Simulation summary

- TiV3 [P4/nmm]: MEAM (force field) volume 14.7 Å³ per atom
- CoNi5Zn6 [Cmmm]: r²SCAN volume 11.6 Å³ per atom
- NiPt2Ag5 [Cmmm]: GGA-PBEsol volume 15.4 Å³ per atom
- NbVIr6 [P-6m2]: GGA-PBEsol volume 14.1 Å³ per atom